Calculated properties

| Crystal | Symmetry | System | Theory | Result |
|---|---|---|---|---|
| LiAlO2 | P41212, No. 92 | neutral interstitial Al (Al(i)), 32-atom supercell, elemental reference states | PBEsol | formation energy 4.5 eV |
| W3Se4S2 | - | 2D slab | r²SCAN | formation energy -0.7 eV per atom |
| HfSSe | Cm, No. 8 | 2D slab, 2 ML | r²SCAN | ionization potential 6.0 eV |
| tetragonal SiS2(110) | - | thickness t = 12.0 Å | PBE | calculated band gap 2.5 eV |